Calculations on Co7Al (Fm-3m) (-0.8% biaxial strain in the (001) plane) with SevenNet-l3i5 (machine-learned potential) yield an energy relative to the unstrained cell of 0.584 meV/atom and a mean in-plane stress, positive in tension of -1.093 GPa.